PbSnO2 in R3m was studied in DFT (PBE), where its computed smallest direct gap equals 1.316 eV.
Within AM05, hafnium zirconium oxide (HfZrO4) in R-3m is found to have a computed smallest direct gap of 3.591 eV.
Ba2OTe in R-3m (+1.5% biaxial strain in the (11-20) plane, other dimensions held) was studied in HSE06@PBE, where its computed smallest direct gap equals 2.345 eV. Measurements on unstrained Ba2OTe (P4/nmm) find an optical gap of 3.0 eV (approximate value).
Ag2Al2Se3Te in C2 was studied in hybrid DFT (HSE06), where its computed smallest direct gap equals 2.026 eV.
Within DFT (PBE), thallium gallium titanium sulfide (TlGaTi2S6) in Pmm2 (-1.5% uniaxial strain along [100]) is found to have a computed smallest direct gap of 0.687 eV.
Within vdW-DF, In2Ga2SSe3 in P3m1 (+2.4% biaxial strain in the (0001) plane) (remark: doubtful: the gap is so narrow that the bands may be crossed or inverted) is found to have a computed smallest direct gap of 0.228 eV.
potassium zinc hydride (K3ZnH5) in I4/mcm was studied in HSE06@PBE, where its computed smallest direct gap equals 4.852 eV.
InSc3O6 in Cm was studied in hybrid DFT (HSE06), where its computed smallest direct gap equals 5.446 eV.
lead zirconium titanium oxide (Pb3ZrTi2O9) in Pmm2 (+0.5% biaxial strain in the (001) plane) was studied in DFT (PBEsol), where its computed smallest direct gap equals 2.291 eV.
Within PBE+D3(BJ), zinc-blende SiC is found to have a computed smallest direct gap of 4.543 eV. In experiments on it, the smallest direct gap is 6.0 eV (cubic, 300 K).
Within hybrid DFT (HSE06), AgCuGa2Se4 in I-4 (at 3 GPa) is found to have a computed smallest direct gap of 1.410 eV.
Within mBJ, Ga6PAs4Sb in R3 is found to have a computed smallest direct gap of 1.082 eV.
Li8HfO6 in R-3 (on the lattice of Li8CeO6) was studied in hybrid DFT (HSE06), where its computed smallest direct gap equals 6.646 eV.
Within DFT (PBEsol), magnesium lanthanum tantalum oxide (Mg2LaTaO6) in R-3 (-1% biaxial strain in the (0001) plane) is found to have a computed smallest direct gap of 4.419 eV.
Within DFT (PBEsol), indium scandium nitride (InSc2N3) in P3m1 (on the lattice of InGa2N3) is found to have a computed smallest direct gap of 2.128 eV.
Within DFT (PBEsol), gallium aluminum phosphide (Ga5AlP6) in P3m1 is found to have a computed smallest direct gap of 1.670 eV.